First-principles data

With DD-PBE0 on HSE06 geometries, we obtain for a complex of substitutional Mg and substitutional Ge in cubic diamond (carbon) (Q = -1, S = 1/2, point group ~Cs) a spin population summed over all C atoms of 0.96 electrons, a spin population summed over all Ge atoms of 0.01 electrons and a spin population summed over all Mg atoms of 0.02 electrons.